DFT results

ordered Si$_{0.5}$Ge$_{0.5}$(0001) surface (P-6m2, no. 187), 6.5 Å slab, dangling bonds saturated with H by DFT-r2SCAN → surface energy relative to the bulk and H2 molecules 0.273 J/m²
hexagonal-diamond germanium(0001) surface (P6$_3$/mmc, no. 194), 13.2 Å slab, dangling bonds saturated with H by PET-MAD-S 1.6 (machine-learned potential) → surface energy relative to the bulk and H2 molecules 0.346 J/m²
3C-SiC (F-43m), (110) surface, 4.6 Å film, hydrogen-capped by DFT-PBE → surface energy relative to the bulk and H2 molecules -0.112 J/m²